First-principles data

Task: estimate the LDA result for TiHfB2 (space group P21/m, #11) (remark: without LO-TO splitting).
Answer: highest Γ-point phonon frequency 740 cm^-1

Q: What does GGA-PBE give for LaOH (space group Fddd) (at 6 GPa)?
A: The a-axis lattice constant is 7.512 Å, the unit cell dimension b is 9.241 Å, the c-axis length is 11.39 Å, the theoretical density is 5.240 g/cm^3, the nearest-neighbor distance averaged over all atoms is 2.346 Å and the smallest first-neighbour distance of hydrogen is 2.338 Å.

Task: estimate the GGA-PBEsol result for SbFeSe3 (space group R3c).
Answer: largest atomic spin magnetic moment 2.672 Bohr magnetons

Task: estimate the r²SCAN+D3(BJ) result for Al2PAs (space group R3m, #160).
Answer: me* 0.32 m_e